Computed values

GGA-PBEsol predicts that cubic Co$_2$PbV in Fm-3m has a density of states within about 0.2 eV of the Fermi energy of 1.111 states/eV per atom, an average Fermi velocity of 1.429 10⁵ m/s, a spin polarisation near the Fermi level of 63.64 % and a largest on-site spin moment of 0.984 Bohr magnetons.
rVV10 gives monoclinic IrOsS$_4$ in P2/m an a-axis lattice constant of 5.023 Å, a b-axis length of 3.532 Å, a cell length c of 6.199 Å, a calculated density of 7.711 g/cm³, an average nearest-neighbour interatomic distance of 2.400 Å and a β (conventional cell) of 90.13 degrees.
LDA gives monoclinic Ge$_2$IrPd in P2$_1$ a density of states within about 0.2 eV of the Fermi energy of 0.537 states/eV per atom.
MACE-MPA-0 (machine-learned potential) predicts that tetragonal Hf$_3$O$_9$PbSr$_2$ in P4/mmm (remark: without LO-TO splitting) has a highest phonon wavenumber at q = 0 (without LO–TO splitting) of 800 cm-1.